Calculated properties

CoNiCu [C2, No. 5], -3% (010) biaxial strain
functional: AM05
magnetic moment: 0.70 μB per atom

FeIrP [Amm2, No. 38], biaxially strained by -3% in the (001) plane, cell otherwise fixed
functional: GGA-PBE
mean distance to the nearest neighbour: 2.223 Å
shortest distance from Ir to its first shell of neighbours: 2.225 Å
longest distance from Ir to its first shell of neighbours: 3.064 Å